Calculated properties

crystal; space group; method; remark; result
Ta2S5; Cmmm; MS2; doubtful: it includes the strain energy of another functional's geometry; heat of formation -0.60 eV/atom
tetragonal GaTiTaO₆; P4₂nm, No. 102; DFT (PBE); -; V/N 11.0 Å^3/atom